Calculated properties

formula, symmetry, system, method, remark, result
MnFePd3Ni3, P2/m, -, WC, -, total magnetic moment per atom 1.18 μB per atom
W2GeSiO8, Pmmm, -, r2SCAN, -, "near-Fermi-level density of states (DOS, window half-width ≈ 0.4 eV) 0.306 states/eV per atom"
MnGa2O4, Fd-3m, -, PBE, not the ground state, calculated E_gap 0.57 eV
LiBiCl4, -, isolated sheet, r2SCAN, -, ionization potential 7.67 eV